DFT results

Compound & Symmetry & Case & Theory & Remark & Result \\
\hline
monoclinic PtPd5 & C2/m & - & LAK & - & electronic density of states near the Fermi level (within about 0.2 eV) 1.953 states/eV per atom \\
orthorhombic Ni4In & Imma & - & HSE06 & - & electronic density of states near the Fermi level (within about 0.2 eV) 0.357 states/eV per atom; spin polarisation of the electronic states near the Fermi level -28.50 %; largest atomic spin magnetic moment 0.920 μ_B \\
Ta2HfS4Te2 & P3m1 & - & GAM & - & electronic density of states near the Fermi level (within about 0.2 eV) 0.818 states/eV per atom \\
TiAl3-type Pd3In & I4/mmm & - & r²SCAN & - & electronic density of states near the Fermi level (within about 0.2 eV) 0.383 states/eV per atom; ⟨vF⟩ 6.836 10⁵ m/s \\
tetragonal CaFe2Si2 & I4/mmm & -1% uniaxial deformation along [001] & r²SCAN & - & electronic density of states near the Fermi level (within about 0.2 eV) 0.440 states/eV per atom; spin polarisation of the electronic states near the Fermi level 39.15 %; largest atomic spin magnetic moment 2.271 μ_B \\
hexagonal Sc3Ir2Hg3 & P-62m & in the Sc3Ir2Ag3 lattice & MS-B86bl & - & electronic density of states near the Fermi level (within about 0.2 eV) 0.619 states/eV per atom \\
orthorhombic VHf2TaSi4 & Pmmm & under an applied pressure of 12 GPa & LDA & - & electronic density of states near the Fermi level (within about 0.2 eV) 0.484 states/eV per atom \\
orthorhombic CuAg5 & Cmmm & +1.5% (001) biaxial strain & LDA & doubtful: the k-mesh, or the interpolation on it, may be too coarse & electronic density of states near the Fermi level (within about 0.2 eV) 0.279 states/eV per atom \\
orthorhombic Sn2HgSeTe2 & Imm2 & - & vdW-DF-cx & - & electronic density of states near the Fermi level (within about 0.2 eV) 0.329 states/eV per atom \\
monoclinic AuZn & P21/m & - & HSE06 & - & electronic density of states near the Fermi level (within about 0.2 eV) 0.210 states/eV per atom \\
rhombohedral Rh4Ru & R-3m & - & HSEsol & - & electronic density of states near the Fermi level (within about 0.2 eV) 0.879 states/eV per atom \\
rhombohedral ordered In0.5Al0.5P0.75Sb0.25 & R3m & -3% (11-20) biaxial strain, out-of-plane dimension fixed & r²SCAN & - & electronic density of states near the Fermi level (within about 0.2 eV) 0.062 states/eV per atom; strain-induced change in total energy 24.29 meV per atom; average in-plane normal stress (+ tensile, − compressive) -5.478 GPa \\